Calculated properties

formula & symmetry & case & method & remark & result \\
\hline
cubic C & Fd-3m, #227 & substitutional hafnium impurity (Hf$_{C}$), charge +1, spin 1/2, about Cs symmetry, nucleus: Hf with 12 C at 1.89 to 2.66 Å, part of the defect, 1.89 Å from the atom with the most spin & r2SCAN on HSE06 geometries & - & spin density integrated over the atom's Voronoi cell 0.125 electrons \\
amorphous In-Ga mixed oxide with a molar In-to-Ga ratio of 1:2 & - & Ga atom (bonded to 4 O at 1.82 to 1.88 Å), defect-free, quenched sample 3 & HSE06 on r2SCAN geometries & such values missed their lab check; a learned potential made the glass & gallium-71 quadrupolar coupling C_Q -18.9 MHz \\
am-Ga$_2$O$_3$ & - & O atom (bonded to 3 Ga; 3.27 Å from the defect) at interstitial H (charge +1; as a hydroxyl; nearest metals Ga at 2.5 Å, Ga at 2.5 Å, Ga at 2.8 Å, Ga at 2.9 Å and Ga at 3.2 Å) & DFT-r2SCAN & not checked against measurements; a learned potential made the glass; includes a lasting rearrangement of the glass; without the cell's charged background, about 0.2 eV higher per unit of positive charge; with the core hole its sign may differ & initial-state O 1s core-level binding energy shift relative to the O average in the defect-free film 0.20 eV; O 1s binding energy shift without final-state effects, relative to the same atom in the absence of the defect 0.04 eV \\
HfZrO4 & Pc & Au on Hf's site, net spin 0 μB at charge -3 and 1 μB at charge -4 & DFT-r2SCAN & it has rearranged away from the named sites; one charge is never the lowest (negative U) & configuration-coordinate difference ΔQ between the q = -3 and q = -4 equilibrium geometries 8.72 amu^½ Å; peak atomic displacement for the -3/-4 charge-state pair 0.56 Å \\
gas-phase silylation MoH2Cp2 + SiHCl3 → MoH(SiCl3)Cp2 + H2 & - & - & r2SCAN-D4//ωB97X-D3(BJ) & not checked against measurements & reaction enthalpy ΔH$_r$ (298 K) -64.8 kJ mol⁻¹ \\
zinc-blende GaSb & - & platinum replacing gallium (Pt$_{Ga}$) & DD-RSH-CAM & an unsure finite-size correction; spin-orbit coupling matters here, and is left out; less sure for a partly filled d or f shell; a charge may not be stable & transition level ε(-/2-) measured from the VBM 0.73 eV; transition level ε(-/2-) measured down from the CBM 0.28 eV \\
Mg_Al near the a-Al$_2$O$_3$/a-InGa$_3$Zn$_2$O$_8$ interface & - & 0.0 Å into the amorphous InGa3Zn2O8 from interface 1, at a site bonded to 5 O & DFT-HSE06 & one site in one model; the glass itself may hold the carrier; involves a charge at which the stack's own anions bond to each other; this method missed its lab check; includes rebonding & configuration-coordinate difference ΔQ between the +1 and -1 charge states 9.6 amu^½ Å \\
hexagonal SiC & P6$_3$mc, #186 & oxygen substituting for carbon at a (0001) quadruple Shockley-type stacking fault, (4,4) in Zhdanov notation,, 4H polytype, Zhdanov numbers counted towards the Si face, charge 0 & PBEsol on rescaled r2SCAN geometries (VASP) & not checked against measurements; a lower structure may be missing & segregation energy E$_{seg}$ from a cubic site in the bulk to the site nearest the stacking-fault plane (negative values indicate attraction) -0.029 eV; segregation energy at the most favorable site near the fault (relative to the bulk cubic site, negative if bound) -0.459 eV \\
Ge–Ge bond scission in Ge(OH)$_3$-GeH$_3$ (Ge cluster model) by aqueous HF$_2$⁻ in the presence of NH$_4$⁺ & - & 3 further explicit waters, etchant at 1 mol/L, its parts already together, associative path & LC-ωPBE-D3(BJ)/SMD//B3LYP-D4 & this method missed its lab check; ωB97M-V's barriers for Ge and SiGe are far above those from measured etch rates & maximum Gibbs energy rise from the reactants or any minimum to a later transition state at 25 °C 163.0 kJ mol⁻¹; log10 of the Eyring rate constant per bond (s⁻¹) at 25 °C and 1 M preassociated etchant -15.8 \\
m-ZrO$_2$(010) with TiN(001) top and bottom electrodes & - & Al on Zr's site (2.4 Å into the monoclinic ZrO2(010) from the electrode's outer plane; nearest its centre are Al at 0.0 Å, O at 1.8 Å and O at 1.9 Å) in a stack & PBEsol on r2SCAN geometries & atoms' shifts narrowly missed their lab check; one small model of the interface; the stack has a lower, rebuilt form; includes a wider rearrangement of the stack; the stack's own moments are left out & defect-induced initial-state O 1s core-level shift for one atom 1.8 Å from the defect center -0.72 eV; defect-induced chemical shift of the oxygen 1s binding energy (initial state, one atom, lower-valued of 2 environments at 1.9 Å from the defect centre) -0.36 eV; initial-state O 1s core-level shift (CLS) in binding energy due to the defect for a single atom at 1.9 Å from its centre (higher in value of 2 inequivalent sites there) -0.17 eV; defect-induced initial-state O 1s core-level shift for one atom 2.0 Å from the defect center -0.16 eV; defect-induced initial-state O 1s core-level shift for one atom 2.1 Å from the defect center -0.10 eV; defect-induced initial-state N 1s core-level shift for one atom 2.3 Å from the defect center -0.23 eV \\
hexagonal Ti$_2$AlN & P6$_3$/mmc, #194 & vacancy-mediated iron diffusion, on Al's site, paired with a vacancy of Al & PBEsol on r2SCAN geometries & the same calculation in r2SCAN missed its lab check & Q at fixed vacancy concentration 0.87 eV \\
added Ni atom in a-La$_2$Hf$_2$O$_7$ & - & charge +1, mean over cells & DD-PBE0 on r2SCAN geometries & not checked against measurements; a learned potential made the glass & activation barrier for moving 10 Å from the ground-state site 1.30 eV \\